{"formula": "reaction SiH2(SiH3)-SiH3 + F⁻ (Si-Si cleavage, aqueous, Si cluster model)", "case": "1 further explicit water, etchant at 1 mol/L, associative path", "xc": "ωB97M-V/SMD//B3LYP-D4", "remark": "this method missed its lab check; with so few waters the separated reactants lie too high, so the etchant seems too reactive", "ΔEel(TS4, H transfer) vs. separated reactants [kJ/mol]": 21.1, "electronic energy of the product complex relative to the isolated reactants [kJ/mol]": -101.7}
{"formula": "cleavage of the Si-N bond in SiF3-N(SiH3)2 (Si3N4 cluster model) by aqueous F⁻ in the presence of NH4⁺", "case": "3 further explicit waters, etchant at 1 mol/L, its parts already together, associative path", "xc": "ωB97M-V/SMD//B3LYP-D4", "remark": "this method missed its lab check", "electronic energy of the fourth transition state relative to the separated reactants (2 H transfers) [kJ/mol]": -66.4, "electronic energy of INT4 (adduct) relative to the separated reactants [kJ/mol]": -114.0, "ΔE_elec(separated reactants → TS5, Si–N bond breaking) [kJ/mol]": -101.8, "electronic energy of the product complex relative to the isolated reactants [kJ/mol]": -120.6}
{"formula": "the aqueous cleavage of the Si-N bond of SiF3-NHSiH3 (a cluster model of silicon nitride) by acetic acid", "case": "3 further explicit waters, etchant at 1 mol/L, associative path", "xc": "ωB97M-V/SMD//B3LYP-D4", "remark": "this method missed its lab check", "electronic energy of the fourth transition state relative to the separated reactants (Si-O forms) [kJ/mol]": -64.9, "electronic energy of INT4 (adduct) relative to the separated reactants [kJ/mol]": -83.9, "ΔE_elec(separated reactants → TS5, Si–N bond breaking) [kJ/mol]": -38.7, "electronic energy of the product complex relative to the isolated reactants [kJ/mol]": -97.0}
{"formula": "reaction in water in which HO2⁻ retains its O–O bond while cleaving the Si–O bond of a Si(OSiH3)F2-OSiH3 cluster used to model SiO2", "case": "3 further explicit waters, etchant at 1 mol/L, associative path", "xc": "ωB97M-V/SMD//B3LYP-D4", "remark": "this method missed its lab check", "ΔE_elec of TS4 (Si–O cleavage) vs. separated reactants [kJ/mol]": -72.3, "electronic energy of the product complex relative to the isolated reactants [kJ/mol]": -102.3}
{"formula": "the aqueous cleavage of the Ge-O bond of Ge(OH)3-OGeH3 (a cluster model of GeO2) by H2O2 (keeping its O-O bond)", "case": "3 further explicit waters, etchant at 1 mol/L, associative path", "xc": "ωB97M-V/SMD//B3LYP-D4", "remark": "this method missed its lab check", "ΔE_elec of TS4 (Ge–O cleavage) vs. separated reactants [kJ/mol]": -16.6, "electronic energy of the product complex relative to the isolated reactants [kJ/mol]": -28.5}
{"formula": "Ga–As bond oxidation in GaCl2(H2O)-AsH2 (GaAs cluster model) by aqueous Br2", "case": "3 further explicit waters, etchant at 1 mol/L, multistep oxidation", "xc": "ωB97M-V/SMD//B3LYP-D4", "remark": "this method missed its lab check; includes the metal's uptake of water; the metal may hold too few waters", "electronic energy of the fourth transition state relative to the separated reactants (Ga-Br forms and As-Br breaks) [kJ/mol]": -193.8, "electronic energy of the fourth intermediate relative to the separated reactants (with the bond whole and a new group other than water on the metal after the oxidant has split) [kJ/mol]": -196.9, "electronic energy of the fifth transition state relative to the separated reactants (H transfer) [kJ/mol]": -196.8, "electronic energy of the fifth intermediate relative to the separated reactants (with the bond whole and a new group other than water on the metal after the oxidant has split) [kJ/mol]": -220.7, "electronic energy of the sixth transition state relative to the separated reactants (As-Br forms and H transfer) [kJ/mol]": -194.2, "electronic energy of the sixth intermediate relative to the separated reactants (with the bond whole and a new group other than water on the metal after the oxidant has split) [kJ/mol]": -219.1}